Q: What does DFT (r2SCAN) give for Zr3Ta2Ga3C (P4/mmm)?
A: The calculated density is 9.19 g/cm³, the energy relative to competing phases is 284 meV/atom, the E<sub>coh</sub> is 5.89 eV/atom and the DOS(E<sub>F</sub>) is 0.72 per eV per atom.

Q: What does the study of adsorption in HSE06 (starting from r²SCAN's structures) give for the (02-1) surface of triclinic MgNiTi<sub>3</sub>SnO<sub>10</sub> (P-1, triclinic)?
A: The ΔE<sub>ads</sub>(OH) at the HSE06 level is 1.72 eV.

Task: estimate the HSEsol result for rhombohedral Mg<sub>13</sub>AlTe<sub>7</sub>Se<sub>7</sub> (R3, rhombohedral).
Answer: cell volume per atom 29.0 A^3/atom

Task: estimate the DD-RSH-CAM with spin-orbit coupling result for kyawthuite (bismuth antimonate).
Answer: calculated difference between the lowest direct and fundamental band gaps (E<sub>dir</sub> − E<sub>g</sub>) in DD-RSH-CAM 0.34 eV